an optimally tuned hybrid (PBE-based) gives CsSrSb [P4/nmm] a tuned fraction of short-range exact exchange of 34.2 % and a Wannier spread Ω of the orbital used for tuning of 4.94 Å².

an optimally tuned hybrid (PBE-based) predicts that LuYMgSnO6 [Pc] has a tuned fraction of short-range exact exchange of 27.5 % and a Wannier spread Ω of the orbital used for tuning of 1.14 Å².

an optimally tuned hybrid (PBE-based) predicts that LiSrP [P6_3/mmc] has a tuned fraction of short-range exact exchange of 26.6 % and a Wannier spread Ω of the orbital used for tuning of 3.32 Å².

an optimally tuned hybrid (PBE-based) predicts that LiLuScTaO6 [R3] has a tuned fraction of short-range exact exchange of 27.2 % and a Wannier spread Ω of the orbital used for tuning of 1.04 Å².

an optimally tuned hybrid (PBE-based) predicts that MgTe [I-43m] has a tuned fraction of short-range exact exchange of 46.3 % and a Wannier spread Ω of the orbital used for tuning of 2.80 Å².

an optimally tuned hybrid (PBE-based) gives LiCuTe [P4/nmm] a tuned fraction of short-range exact exchange of 31.1 % and a Wannier spread Ω of the orbital used for tuning of 3.15 Å².

an optimally tuned hybrid (PBE-based) gives BaO [I-43d] a tuned fraction of short-range exact exchange of 22.5 % and a Wannier spread Ω of the orbital used for tuning of 1.57 Å².

an optimally tuned hybrid (PBE-based) gives RbPbCl3 [I4mm] a tuned fraction of short-range exact exchange of 43.6 % and a Wannier spread Ω of the orbital used for tuning of 1.41 Å².

an optimally tuned hybrid (PBE-based) gives LaAlO3 [C2/c] a tuned fraction of short-range exact exchange of 29.6 % and a Wannier spread Ω of the orbital used for tuning of 1.07 Å².

an optimally tuned hybrid (PBE-based) predicts that OsSbTe [P2_1/c] has a tuned fraction of short-range exact exchange of 4.8 % and a Wannier spread Ω of the orbital used for tuning of 2.68 Å².

an optimally tuned hybrid (PBE-based) gives Rb3Y2(AsO4)3 [C2/c] a tuned fraction of short-range exact exchange of 31.0 % and a Wannier spread Ω of the orbital used for tuning of 1.76 Å².

an optimally tuned hybrid (PBE-based) gives chalcopyrite CuGaS2 a tuned fraction of short-range exact exchange of 25.1 % and a Wannier spread Ω of the orbital used for tuning of 3.79 Å².